Calculated properties

crystal & space group & theory & remark & result \\
\hline
PdSc$_{15}$O$_{16}$(SeO$_{3}$)$_{8}$ & No. 1 & r2SCAN & the magnetic order is undecided & largest site-resolved magnetic moment 0.59 Bohr magnetons; magnetization 0.01 T \\
Ba2TeSe & R-3m & r2SCAN+rVV10 & - & average volume per atom 39.5 Å³/atom \\
Sc$_{4}$Pt$_{7}$Si$_{2}$ & No. 55 & r2SCAN & - & G 75 GPa; Young's modulus 197 GPa \\
Ba$_{6}$Mg$_{11}$F$_{34}$ & No. 2 & r2SCAN & - & G 38 GPa; Young's modulus 96 GPa \\
tetragonal CaTiO$_{3}$ & No. 140 & PET-MAD corrected by r2SCAN, by classical dynamics & - & Arrhenius barrier E$_{act}$ for O diffusion at a vacancy fraction of 2% on O sites, by MD with a DFT-corrected force field 0.47 eV; log10 of the O tracer diffusion coefficient (or its upper bound) at 1200 K with 2% O vacancies, from MD with a DFT-corrected potential -6.39 cm²/s; log O-ion conductivity (or upper bound) at 1200 K with 2% O vacancies -0.74 log₁₀ of S/cm \\
pyrochlore Dy$_{2}$Ti$_{2}$O$_{7}$ & - & HSE06 & 4f levels left out & theoretical minimum vertical gap between the valence and conduction bands 4.50 eV \\
ZrAsP & Pnma & r2SCAN & - & enthalpy of formation -1.02 eV atom⁻¹ \\
GdTiTaO$_{6}$ & No. 14 & r2SCAN & - & average volume per atom 12.0 Å³/atom \\
PbBi$_{25}$MnThTe$_{7}$Se$_{11}$S$_{3}$ & No. 1 & r2SCAN+rVV10 & the magnetic order is undecided & largest site-resolved magnetic moment 4.42 Bohr magnetons; magnetization 0.04 T; Fermi-level spin polarization magnitude 2 %; ferromagnetic stabilization energy relative to the lowest competing magnetic order 0.0 meV per magnetic atom \\
Sr$_{4}$Cu$_{2}$ScInO$_{6}$Se$_{2}$ & No. 11 & r2SCAN & - & ρ$_{calc}$ 5.58 g/cc; signed distance to the hull of all other phases (positive above) 11 meV/atom; cohesive energy per atom 5.08 eV atom⁻¹ \\
CaHf$_{6}$C$_{5}$Bi$_{2}$ & No. 166 & r2SCAN & - & ρ$_{calc}$ 11.50 g/cc; signed distance to the hull of all other phases (positive above) 133 meV/atom; cohesive energy per atom 6.79 eV atom⁻¹; density of states at the Fermi energy 0.34 per eV per atom \\
Ti12Rh8Au5 & I4/mmm & r2SCAN & - & average volume per atom 15.6 Å³/atom \\
Mg$_{2}$ZrO$_{4}$ & No. 91 & r2SCAN & - & bulk modulus 144 GPa \\
TiNaKGeO5 & #1 & r2SCAN & - & depth of the electron polaron state below the conduction band minimum 2.43 eV; electron self-trapping energy 1.10 eV; self-trapping energy E$_{ST}$ of an electron polaron on a metal or metalloid atom 1.10 eV \\
AgTa2F12 & P-1 & r2SCAN+D4 & - & enthalpy of formation -3.08 eV atom⁻¹ \\
LiRh$_{7}$O$_{12}$ & No. 146 & r2SCAN & the magnetic order is undecided & largest site-resolved magnetic moment 0.21 Bohr magnetons; magnetization 0.00 T; Fermi-level spin polarization magnitude 0.00 %; ferromagnetic stabilization energy relative to the lowest competing magnetic order -2 meV per magnetic atom \\